Within ωB97M-V/SMD//B3LYP-D4 with no outer waters, the aqueous [Ta(HCO3)(OH)4(H2O)] complex (distorted octahedral, singlet, ligand bound by 1 O, protonated at O; ligand, in any protonation state: carbonate) is found to have a HOMO energy level (E_HOMO) of -10.803 eV, an E_LUMO (possibly a diffuse state) of 0.630 eV, an implicit solvation energy of -198.9 kJ mol⁻¹ and an electric dipole moment of 16.67 D. the aqueous [MoO2F(OH)(H2O)2] complex (distorted octahedral, singlet) was studied in ωB97M-V/SMD//B3LYP-D4 with no outer waters, where its HOMO energy level (E_HOMO) equals -11.153 eV, its E_LUMO (possibly a diffuse state) equals 0.109 eV, its implicit solvation energy equals -141.4 kJ mol⁻¹ and its electric dipole moment equals 12.56 D.